LDA gives FePt3 (I4/mmm) (-0.75% biaxial strain in the (001) plane) an orbital magnetic moment of the most magnetic element of 0.091 μ_B, a strain-induced change in total energy of 1.787 meV per atom and a mean biaxial stress (tension positive) of -2.606 GPa. r2SCAN predicts that Ir5Pt3Ni2 (Cm) (Cm order with 55% unlike pairs) has a calculated band gap of 0.00 eV.